r²SCAN gives Ni$_{4}$Ga$_{5}$ [No. 12] a density ρ of 8.41 g/cm³, an atomization energy per atom of 4.03 eV/atom and a DOS at E$_{F}$ of 0.388 per eV per atom.

r²SCAN gives Li$_{4}$P [No. 187] a density ρ of 1.17 g/cm³, an atomization energy per atom of 2.45 eV/atom and a DOS at E$_{F}$ of 0.109 per eV per atom.

r2SCAN+rVV10 gives CsGeF3 [R3m] a density ρ of 4.29 g/cm³, a ΔE vs. competing phases of 107 meV per atom and an atomization energy per atom of 4.15 eV/atom.

r²SCAN gives Ca2Mg3Hg3 [P63/mcm] (no spin) a density ρ of 5.83 g/cm³, an atomization energy per atom of 1.62 eV/atom and a DOS at E$_{F}$ of 0.506 per eV per atom.

r2SCAN+rVV10 gives K2NiC2 [P-3m1] a density ρ of 2.45 g/cm³, a ΔE vs. competing phases of 101 meV per atom and an atomization energy per atom of 4.35 eV/atom.

r2SCAN+rVV10 predicts that ScCl3 [R-3] has a density ρ of 2.46 g/cm³, a ΔE vs. competing phases of -741 meV per atom and an atomization energy per atom of 4.55 eV/atom. As measured, it has a density of 2.39 g/cm³ (D0_5 type) and a cohesive energy of 4.45 eV per atom (heats of formation).

r²SCAN gives Ca$_{3}$N [No. 148] a density ρ of 2.02 g/cm³, a ΔE vs. competing phases of 20 meV per atom, an atomization energy per atom of 3.41 eV/atom and a DOS at E$_{F}$ of 0.33 per eV per atom.

GGA-PBEsol predicts that Cs4C29 [P2/m] has a density ρ of 3.21 g/cm³ and a DOS at E$_{F}$ of 0.23 per eV per atom.